First-principles data

Formula  Symmetry  Functional  Result
Mn<sub>2</sub>Pd<sub>8</sub>In  C2/m, no. 12  r²SCAN + SOC  magnetic anisotropy constant K 0.078 MJ/m³; MCA energy 0.041 meV per magnetic atom
Co<sub>2</sub>ZnGe  P4/mmm, no. 123  r²SCAN + SOC  magnetic anisotropy constant K 0.088 MJ/m³; MCA energy 0.013 meV per magnetic atom
Y<sub>3</sub>FeIn<sub>2</sub>Al<sub>3</sub>  P-62m, no. 189  r²SCAN + SOC  magnetic anisotropy constant K 0.097 MJ/m³; MCA energy 0.12 meV per magnetic atom
FePt<sub>3</sub>Cu  C2/c, no. 15  r²SCAN + SOC  magnetic anisotropy constant K 0.36 MJ/m³; μ₀H_K 1.3 T
CoCrSe4  P2/m  r²SCAN + SOC  magnetic anisotropy constant K 0.061 MJ/m³; MCA energy 0.043 meV per magnetic atom
Ti<sub>4</sub>VPd  C2/m, no. 12  r²SCAN + SOC  magnetic anisotropy constant K 0.046 MJ/m³; MCA energy 0.028 meV per magnetic atom
Fe<sub>4</sub>Co<sub>2</sub>GeSi  P-4m2, no. 115  r²SCAN + SOC  magnetic anisotropy constant K 0.093 MJ/m³; MCA energy 0.0086 meV per magnetic atom; μ₀H_K 0.16 T; magnetic hardness parameter κ 0.24; upper limit of the energy product 165 kJ/m³
MnPd<sub>3</sub>Al<sub>4</sub>  P4/mmm, no. 123  r²SCAN + SOC  magnetic anisotropy constant K 0.13 MJ/m³; MCA energy 0.092 meV per magnetic atom
Cr<sub>5</sub>Fe<sub>3</sub>  Cmmm, no. 65  r²SCAN + SOC  magnetic anisotropy constant K 0.41 MJ/m³; MCA energy 0.032 meV per magnetic atom
Sc5Co2PtIn2  P4/mbm  r²SCAN + SOC  magnetic anisotropy constant K -4.17 MJ/m³; MCA energy -2.5 meV per magnetic atom
BaVSeS<sub>2</sub>  Amm2, no. 38  r²SCAN + SOC  magnetic anisotropy constant K 0.28 MJ/m³; MCA energy 0.21 meV per magnetic atom
VFe<sub>4</sub>Pd<sub>5</sub>  P4/mmm, no. 123  r²SCAN + SOC  magnetic anisotropy constant K 0.14 MJ/m³; MCA energy 0.030 meV per magnetic atom